First-principles data

| compound | case | functional | remark | result |
|---|---|---|---|---|
| (111) surface of germanium with every outermost atom terminated by a single hydrogen atom | etch step (*Ge)Ge(OH)3 + H2O(g) → *GeH + Ge(OH)4(g) (H2O breaking the last Ge-Ge back bond; once the site has reacted with 2 H2O), computational cell spanning 1.25 nm² in the surface plane | rev-vdW-DF2//r2SCAN+rVV10 | r2SCAN+rVV10 missed its lab check on barriers | intrinsic activation barrier (referenced to the adsorbed reactants) 1.53 eV; ΔE‡ measured from the separated reactants 1.07 eV |
| amorphous SiO2 with 4.1 OH per nm² | reaction O-H* + O-SiF3* → (O)2SiF2* + HF (later ligand exchange; following O-H* + SiF4 → O-SiF3* + HF; the grafted Si is bonded to one O of the surface), 1.45 nm² cell | ωB97M-V//r2SCAN+rVV10 with a CCSD(T) cluster correction | r2SCAN+rVV10 missed its lab check on barriers; a higher saddle may lie on the way; one patch of a glass that a learned potential made | Ea 1.10 eV; reverse activation energy from the adsorbed products 0.72 eV |